hexagonal MnFeP (P-62m), neutral P vacancy (next to 3 Fe and 6 Mn), 27-atom cell
functional: HISS
density of states within about 0.4 eV of the Fermi energy: 0.165 states/eV per atom
electron spin polarization in an energy window around E_F: 64.40 %
cell spin magnetic moment: 49 Bohr magnetons
largest local spin magnetic moment μ_spin: 3.875 Bohr magnetons

Ag2BaBSe4 (#121), neutral Ag vacancy (VAg), periodic cell with 32 atoms
functional: TASK
density of states within about 0.4 eV of the Fermi energy: 0.355 states/eV per atom

Sn2TeS6 (P-31m), sheet, 1 layer
functional: revTPSS
remark: doubtful: it includes the strain energy of another functional's geometry
formation enthalpy: -0.3 eV per atom

Sc3GeS2 (#164), (11-20) surface plane, 3.7 Å thick film
functional: HSE12+SOC
remark: doubtful: it includes the strain energy of another functional's geometry
γ_surf: 1.1 J/m²

Al2CuRh3 (#123), neutral Cu vacancy (VCu), 24-atom supercell, referenced to the pure elements
functional: vdW-DF-cx
remark: doubtful: it includes the strain energy of another functional's geometry
formation energy: 1.7 eV

Ca3SeC3 (#187), (11-20) surface plane, 4.0 Å thick film
functional: HSE06
γ_surf: 0.6 J/m²

GaZr2Sb3 (#115), W incorporated on the Zr sublattice (WZr), 1 in every 8 substituted
functional: vdW-DF3-opt2
density of states within about 0.4 eV of the Fermi energy: 0.369 states/eV per atom

ZnCd3Se2Te2 (#38), Bi incorporated on the Te sublattice (BiTe), 1 in every 8 substituted
functional: HSE06
calculated ε(lowest unoccupied) − ε(highest occupied): 0.000 eV

Pb2ZnO2Cl2 (C2/m), sheet, 1 layer
functional: rev-vdW-DF2
energy of cleavage: 0.4 J/m²

AlScY6N8 (#166), neutral Y vacancy (VY) (site 1 of 3), periodic cell with 48 atoms
functional: r2SCAN
avg. 1NN radial relaxation around the defect (+ outward, − inward): 0.182 Å
maximum change in position of a host atom: 0.189 Å

In5MgSe8 (#119), neutral In vacancy (VIn) (4-fold site), periodic cell with 28 atoms
functional: HSE06
density of states within about 0.4 eV of the Fermi energy: 0.465 states/eV per atom

ZnHgMg2S4 (#156)
functional: HSE06
calculated largest energy gap near the Fermi level: 2.148 eV
calculated ε(lowest unoccupied) − ε(highest occupied): 2.148 eV

InScS3, neutral S vacancy (VS) (next to 1 In and 2 Sc) in a sheet, 20-atom supercell, referenced to the pure elements
functional: PBEsol
formation energy: 1.8 eV

GaInB3Sb5 (#8)
functional: HSE06
density of states within about 0.4 eV of the Fermi energy: 0.041 states/eV per atom

Al5CuNi4 (#123), (110) surface plane, 8.2 Å thick film
functional: HSE06
remark: doubtful: it includes the strain energy of another functional's geometry
γ_surf: 1.6 J/m²

InAg2Mg8 (#44), (010) surface plane, 14.2 Å thick film
functional: LDA
E_vac − E_F: 3.3 eV